Task: estimate the DFT-PBEsol result for the (110) surface of chalcopyrite AgGaSe2 (I-42d) (8.4 Å film).
Answer: ionization energy 5.68 eV

Task: estimate the r2SCAN+rVV10 result for As(Te) (site 1 of 6) in W2SeTe3 (Pm) (1 in 12).
Answer: density of states within about 0.4 eV of the Fermi level 0.281 states/eV per atom

Q: What does PW91 give for the (0 1 0) W3Mo2 surface (Fmmm) (4.5 Å film)?
A: The theoretical band gap is 0.00 eV.

Task: estimate the DFT-r2SCAN result for V2MoRu (Fm-3m).
Answer: theoretical band gap 0.00 eV

Q: What does DFT-PBE give for the (100) surface of Au2Cu2InSn (I4mm) (4.0 Å film)?
A: The density of states within about 0.2 eV of the Fermi level is 0.452 states/eV per atom.

Q: What does DFT-PBE give for the (11-20) NaYbS2 surface (R-3m) (3.9 Å film) (remark: 4f levels left out)?
A: The ionization energy is 5.78 eV.

Task: estimate the WC result for KNaSb2O6 (R3) (remark: doubtful: it includes the strain energy of another functional's geometry).
Answer: energy of mixing from NaSbO3 and KSbO3 in the R-3 structure 13.51 meV/atom

Task: estimate the DFT-r2SCAN result for FeSi-type PtAl (remark: doubtful).
Answer: density of states within about 0.2 eV of the Fermi level 0.166 states/eV per atom

Task: estimate the DFT-PBEsol result for the (0 1 0) monoclinic NaOH surface (6.7 Å film).
Answer: ionization energy 4.13 eV

Task: estimate the PBE0@PBE result for V(Sn)⁰ in a sheet of ZrSn2S6 (27-atom cell) (remark: doubtful).
Answer: ionization energy 7.17 eV

Q: What does BLYP give for Mo(W) in W2B (I4/mcm) (under -2% of biaxial strain in the (001) plane, 1 in 16) (remark: doubtful: it includes the strain energy of another functional's geometry)?
A: The substitution energy is -0.13 eV.

Q: What does DFT-PBEsol give for C(i)⁰ in Ti3Co3Ge2Si (P3) (27-atom cell, from the pure elements)?
A: The defect formation energy is 0.80 eV.

Q: What does MACE-MPA-0 (machine-learned potential) give for Sn3PbGe4Si4 (Cm)?
A: The bulk modulus is 59 GPa.

Q: What does PET-MAD-S 1.6 (machine-learned potential) give for Ir3Pt (P63/mmc)?
A: The energy of formation is 0.14 eV/atom.

Task: estimate the DFT-PBE result for the (1 1 0) Au surface (7.2 Å film).
Answer: density of states within about 0.2 eV of the Fermi level 0.321 states/eV per atom

Q: What does LAK give for the (11-20) PbS surface (P63mc) (8.2 Å film) (remark: doubtful: it includes the strain energy of another functional's geometry)?
A: The surface energy is 0.31 J/m2.